Calculated properties

Calculations on F bound to the N vacancy in hexagonal Ti2AlN (P63/mmc) (F coordinated by 6 Ti) with r2SCAN yield a minimum F-Ti distance of 2.21 Å and an off-center displacement of F from the vacancy at the nearest ideal N site of 0.00 Å.